Computed values

At the HSE level, the neutral Mg vacancy (VMg) (site 2 of 3) in SrMg5Y4 (space group P4/mmm) (40-atom supercell, referenced to the pure elements) (remark: doubtful: it includes the strain energy of another functional's geometry) shows a defect formation enthalpy ΔHf of 1.32 eV.